| Compound | System | Theory | Remark | E_onset (O K-edge, σ = 0.25 Mb) [eV] | O K-edge XAS centroid (528–548 eV) [eV] | O K-edge XANES peak energy (peak 1 of 2) [eV] | Position of the 2nd of 2 oxygen K-edge absorption peaks [eV] |
|---|---|---|---|---|---|---|---|
| low-density amorphous InGaZnO₄ (5.24 g/cm³) | O atom (of a hydroxyl; neighbours In at 2.11 Å (which has 5 O), Zn at 2.17 Å (4 O), Zn at 2.19 Å (4 O); H at 0.973 Å; 0.97 Å from the defect) at interstitial H (charge +1; as a hydroxyl; nearest metals In at 2.6 Å, Zn at 2.7 Å, Zn at 2.7 Å, Zn at 2.7 Å and Ga at 3.3 Å), broadened by 1 eV, energy scale aligned to the experimental peak of ZnO | LAK with a full core hole on r2SCAN geometries | such values missed their lab check; a learned potential made the glass | 533.50 | 539.04 | 537.3 | 545.5 |